Calculated properties

Formula	Symmetry	Case	Functional	Remark	Result
reactant complex of the gas-phase reaction Ru(acac)2(CO) + C6H5OH → RuH(OC6H5)(acac)2(CO)	-	singlet; second reactant: a molecular model of a phenolic hydroxyl; surface modeled: an oxidised carbon mask, or a resist; acac: acetylacetonate	ωB97X-D3(BJ)	-	entropy change from the isolated reactants at 298 K and 1 bar -181.7 J/(mol K); sum of Hirshfeld atomic charges Σq over the fragment from reactant 1 -0.16 e
amorphous ternary oxide containing gallium and zinc in a mole ratio of 1 to 5	-	O atom (bonded to 1 Ga and 3 Zn; 2.90 Å from the defect) at an O vacancy (charge +2; the missing O was bonded to 2 Ga and 1 Zn; nearest metals Ga at 1.9 Å, Zn at 2.2 Å, Zn at 3.3 Å, Zn at 3.5 Å and Zn at 3.5 Å)	r2SCAN meta-GGA	such values missed their lab check; a learned potential made the glass; includes a lasting rearrangement of the glass	C_Q (e²qQ/h) of ¹⁷O 4.12 MHz; electric-field-gradient (EFG) asymmetry η 0.72
cation–anion codoped Pca2₁ Hf<sub>0.5</sub>Zr<sub>0.5</sub>O<sub>2</sub> (La on 3.12% of cation sites, H on 1.56% of anion sites)	-	stress-free, one quasi-random Zr16Hf15LaO63H cell, uniform polarization reversal through the tetragonal structure	r2SCAN meta-GGA	not checked against measurements	ferroelectric switching energy barrier 61.4 meV per formula unit; energy of the switched state referenced to the as-built state, dopants staying on the same sites 13.4 meV per formula unit; P<sub>s</sub> = ΔP/2 along the c axis 49.3 μC/cm2
Si2N2O	Cmc21	Al on Si's site next to F on O's site, charge -1, spin 1/2, about C1 symmetry, nucleus: N with 3 Si at 1.71 to 1.78 Å, 1.78 Å from the atom with the most spin	DD-PBE0 on HSE06 geometries	this charge is never the stable one	¹⁴N Fermi contact hyperfine constant 52.1 MHz; dipolar hyperfine coupling T of ¹⁴N (A∥ = A<sub>iso</sub> + 2T) 4.62 MHz; ¹⁴N nuclear quadrupole coupling constant -2.21 MHz; atomic spin population (Voronoi partitioning) 0.104 electrons
surface decomposition of AlI<sub>2</sub>* to AlI* + I* on the Al termination of Ni<sub>2</sub>Al<sub>3</sub>(10-11)	-	-	harmonic transition-state theory on r2SCAN+rVV10//rev-vdW-DF2	the same calculation in rev-vdW-DF2 missed its lab check on barriers	log10 of the forward rate constant in s⁻¹ at 200 °C 12.0; log10 of the forward rate constant in s⁻¹ at 300 °C 12.0; log10 of the forward rate constant in s⁻¹ at 400 °C 12.1; log₁₀(k_−1/s⁻¹), reverse step, per site with θ = 1 for each reacting adsorbate, T = 300 °C 6.1
polar orthorhombic (Pca21) HfO2 with Ca on 3.12% of the cation sites and W on 3.12% of the cation sites	-	stress-free, one quasi-random Hf30CaWO64 cell, uniform polarization reversal through the tetragonal structure	r2SCAN meta-GGA	not checked against measurements	energy of the switched state referenced to the as-built state, dopants staying on the same sites -3.6 meV per formula unit; P<sub>s</sub> = ΔP/2 along the c axis 51.1 μC/cm2
amorphous Al2O3 with 7.2 OH per nm²	-	reaction O-H* + InMe3 → O-InMe2* + CH4 (first ligand exchange), 1.11 nm² cell	RPBE//r2SCAN+rVV10	not checked against measurements; one patch of a glass that a learned potential made	adsorption energy before reaction (negative if bound) -0.15 eV; reaction energy with both reactants and products at infinite separation -1.25 eV; energy of reaction from isolated reactants to adsorbed products, before any product desorbs -1.17 eV; desorption energy of the volatile product -0.08 eV
Pb2ZrTiO6	R3m	Se on O's site, on the 9b site with 1 Ti + 1 Zr neighbours at a mean 2.05 Å	DD-RSH-CAM	a lower state may be missing; an unsure finite-size correction	(6+/0) level relative to the valence band maximum 1.59 eV; (6+/0) level's depth below the conduction band minimum 2.82 eV
β-Si<sub>3</sub>N<sub>4</sub>(0001) with 6.0 NH<sub>2</sub>/nm² and 6.0 NH/nm²	-	band of the N-H stretch of hydrogen-bonded NH bonded to two Si (one mode per cell) at the reacting site after the step Ru(chd)(CO)3 → Ru(chd)(CO)2* + CO (chd = 1,3-cyclohexadiene), 1.5 nm² cell	r2SCAN+rVV10	the product may have lower forms	d<sub>avg</sub> of the bonds involved in the stretching mode 1.013 Å; Cartesian force constant of the bonded pair projected onto the bond axis 40.8 eV/Å²; H···N hydrogen-bond length 2.16 Å
polar orthorhombic HfO<sub>2</sub>	Pca2<sub>1</sub>, #29	Sr substituting for Hf adjacent to Ta substituting for Hf (SrHf–TaHf), charge 0, spin 1/2, about C1 symmetry, nucleus: Sr with 8 O at 2.31 to 3.05 Å, part of the defect, 2.32 Å from the atom with the most spin	HSE06 hybrid DFT	this charge is never the stable one; the electron may be partly the host's own	atomic spin population (Voronoi partitioning) 0.022 electrons; s contribution to the site's PAW-sphere spin magnetisation 0.007 electrons; integrated p spin density inside the atomic PAW sphere 0.013 electrons; d contribution to the site's PAW-sphere spin magnetisation 0.013 electrons; f component of the site's PAW-sphere spin magnetisation 0.003 electrons
amorphous ternary oxide containing indium and zinc in a mole ratio of 1 to 5	-	O atom (bonded to 3 Zn; to 4 Zn without the defect; 2.48 Å from the defect) at interstitial H (charge +1; as a hydroxyl; nearest metals Zn at 2.2 Å, Zn at 2.3 Å, Zn at 2.5 Å, Zn at 2.8 Å and Zn at 2.9 Å)	HSE06 on r2SCAN geometries	such values missed their lab check; a learned potential made the glass	C_Q (e²qQ/h) of ¹⁷O 4.15 MHz
cubic SrTiO3	Pm-3m	Ca on Ti's site	r2SCAN meta-GGA	-	closest calcium–oxygen distance, charge state 0 2.14 Å; calcium displacement from the lattice site in the 0 charge state 0.21 Å; closest calcium–oxygen distance, charge state -2 2.15 Å; calcium displacement from the lattice site in the -2 charge state 0.00 Å
ordered In<sub>0.5</sub>Al<sub>0.5</sub>P	P-4m2, #115	Mo substituting for In (MoIn)	DD-RSH-CAM	-	upper limit of the stable charge-state range 1 e; lowest stable defect charge state -1 e
LaF<sub>3</sub> (0001)	-	ligand transfer F* + AlH(CH3)2 → H* + AlF(CH3)2, which hands H to a top La atom (originally bonded to 9 F), 1.33 nm² cell	r2SCAN+rVV10	not checked against measurements; a ligand lies under the surface in that form	ΔE<sub>rxn</sub> (separated reactants → separated products, lowest-energy surface configuration found) 0.35 eV
amorphous TiSi2O6	-	one He atom, at one cell's bottleneck, in a ring of 2 Ti, 4 Si and 6 O atoms, centred 2 Å from the nearest atom of the undisturbed glass, closest contact He to O 2.32 Å	PBE0-D3(BJ) on r2SCAN+rVV10 geometries	not checked against measurements; a learned potential made the glass	overall permeation barrier along the optimal minimum-energy path (MEP) through the glass, referenced to the isolated gas species 0.25 eV
a single F adatom on monolayer 1T-HfSe2	-	-	transition-state theory on rev-vdW-DF2 with r2SCAN+rVV10's prefactor	the same calculation in r2SCAN+rVV10 missed its lab check on barriers	hopping rate per path in the easiest direction at 25 °C 0.16 s⁻¹; hopping rate per path in the easiest direction at 100 °C 80 s⁻¹; hopping rate per path in the easiest direction at 250 °C 97000 s⁻¹; hopping rate per path in the easiest direction at 400 °C 5e+06 s⁻¹
Cu substituting for Mo at the coincidence interface of tetragonal MoSi2(110) with Ta-terminated WC-type TaN(0001)	-	one solute atom per 0.71 nm², matched at 4:9 surface cells, rotated by 0.1°, TaN strained by 2.8% and 2.5%	DFT (PBEsol)	the same calculation in r2SCAN missed its lab check; an idealized interface, with no sites tried inside the TaN; the conductor would break within itself first	effect of solute on work of separation, per solute atom, Rice-Wang (positive = cohesion-enhancing, negative = embrittling), TaN-side fracture surface carrying the solute 0.55 eV
second intermediate in the aqueous cleavage of the Ge-Ge bond of Ge(GeH3)2F-GeH3 (a cluster model of germanium) by OH⁻	-	3 further explicit waters, etchant at 1 mol/L, associative path; at this point: with the bond broken and a new group on the center	ωB97M-V/SMD//B3LYP-D4	-	central Ge atomic charge (IAO) 0.95 e; charge of the departing Ge atom in the intrinsic atomic orbital basis -0.42 e; WBI of the newly formed Ge–O bond 0.78
aqueous conversion of [Cu(C5H8NO2)(H2O)4]⁺ (octahedral, doublet, ligand bound by 1 amine N and 1 carboxyl O) to [Cu(C5H8NO2)(H2O)3]⁺ (square pyramidal, doublet, ligand bound by 1 amine N and 1 carboxyl O)	-	balanced by liquid water; ligand, in any protonation state: L-prolinate	ωB97M-V/SMD//B3LYP-D4 with no outer waters	not checked against measurements	Gibbs energy change under standard-state conditions at 25 °C -1.2 kJ/mol
ordered Mg<sub>0.25</sub>Zn<sub>0.75</sub>Se	P-43m, #215	interstitial B (B<sub>i</sub>), an ordered alloy, with the pure elements as reservoirs	r2SCAN with HSE06 band edges	a lower state may be missing; not checked against measurements	formation energy (E<sub>F</sub> = E<sub>g</sub>/2) 3.67 eV; energetically most favorable charge state, Fermi level halfway between VBM and CBM 1 e
gaseous HfC17H35NO5 in the saturated vapor over solid Hf2(C8H14NO2)2(OiPr)6 (C8H14NO2 has SMILES COCCN=C(C)C=C(C)[O-])	-	molecular crystal, space group P-1, 1 formula unit per primitive cell, hypothetical packing copied from the Zr analogue	rev-vdW-DF2	this method missed its lab check on differences between like compounds; melting and decomposition are ignored; this method overstates metal-organics' vapor pressures, on average over tenfold; this functional's sublimation energies depend on the pseudopotentials	equilibrium mole fraction at the temperature corresponding to a vapor pressure of 1 mmHg 0.99
InAlP2 (P-4m2) with Cd on 12.5% of the In sites (1.4×10²¹ cm⁻³)	-	ordered alloy, periodic array of neutral dopants, at the undoped r2SCAN lattice, no spin-orbit coupling	r2SCAN meta-GGA	not checked against measurements	number of free holes contributed by each dopant atom 1
the gas-phase ion-pair formation e⁻ + B(CH2SiMe3)Cl2 → BCl2⁻ + CH2SiMe3⁺ (rearranged) + e⁻	-	-	CCSD(T)//ωB97X-D3(BJ)	not checked against measurements	E<sub>th</sub> (thermochemical, 0 K) 9.73 eV
cubic BAs	F-43m	Si on As's site next to interstitial H, charge 0, Cs symmetry, local vibrational mode: the 9th highest of 9, in a phonon gap	r2SCAN meta-GGA	-	mode kinetic energy fraction on the 3rd-largest contributor of 3 nearby As atoms 0.03; angle of the mode eigenvector to a ⟨110⟩ axis at the defect's silicon atom 7 degrees